Crystal, Method, Remark, Result
amorphous Sn56Si30Al14 oxide, r2SCAN+rVV10, a learned potential made the glass, ⟨Z*⟩ of Al 2.91 e; ⟨Z*⟩ of O -1.88 e; ⟨Z*⟩ of Si 3.40 e; ⟨Z*⟩ of Sn 3.94 e
"a-YSiOxNy (Y:Si = 83:17, O:N = 57:43)", r2SCAN+rVV10, a learned potential made the glass, Cahill-Pohl lower limit to the thermal conductivity at 300 K 0.98 W m-1 K-1; Cahill-Pohl minimum thermal conductivity at high temperature 1.1 W m-1 K-1; longitudinal sound velocity 5.89 km/s; transverse acoustic velocity 3.06 km/s